Computed values

Ti [No. 229] was studied in r2SCAN, where its D(E) averaged from about 0.2 eV below to about 0.2 eV above EF equals 2.222 states/eV per atom and its Fermi-surface average of vF equals 3.029 10⁵ m/s.

SnGe₃ [No. 164] (biaxially strained by +3% in the (0001) plane) was studied in PBE, where its cell volume per atom equals 28.5 A^3/atom.